* HfZrO4 (space group Pc), Si on Hf's site next to a vacancy of O, polar orthorhombic phase, Hf and Zr in alternate (001) planes, charge +1, spin 1/2, on the O site with 2 Hf and 2 Zr at a mean 2.19 Å, about C1 symmetry, nucleus: Hf with 7 O at 2.07 to 2.26 Å, 3.77 Å from the atom with the most spin: r2SCAN on HSE06 geometries (remark: hardly checked against measurements for such a metal; this charge is never the stable one; the isotropic part lacks core polarization) isotropic ¹⁷⁷Hf hyperfine coupling a 12.3 MHz, axial ¹⁷⁷Hf hyperfine coupling b (A∥ = a + 2b) 0.50 MHz
* monoclinic HfO2 (space group No. 14), C replacing O neighboring a Cu interstitial defect, charge 0, spin 1/2, on the O site with 4 Hf at a mean 2.20 Å, about C1 symmetry, nucleus: Hf with 6 O at 2.04 to 2.31 Å and 1 C at 2.21 Å, 2.21 Å from the atom with the most spin: DD-PBE0 on HSE06 geometries (remark: hardly checked against measurements for such a metal; the isotropic part lacks core polarization) isotropic ¹⁷⁷Hf hyperfine coupling a -8.65 MHz, axial ¹⁷⁷Hf hyperfine coupling b (A∥ = a + 2b) 1.36 MHz